DFT results

Calculations on YScInN3 [Imm2] with r²SCAN+D3(BJ)-ATM yield an incompressibility of 188 GPa. Calculations on InSbSeTe2 [R3m] with PET-MAD-S 1.6+D3(BJ) (machine-learned potential) yield an incompressibility of 31 GPa. With MACE-MPA-0+D3(BJ) (machine-learned potential), we obtain for SnSiGeN<sub>4</sub> [P2<sub>1</sub>/m] an incompressibility of 169 GPa. Calculations on Sn<sub>3</sub>Se<sub>5</sub>S [R3] with PET-OMAD-S+D3(BJ) (machine-learned potential) yield an incompressibility of 47 GPa.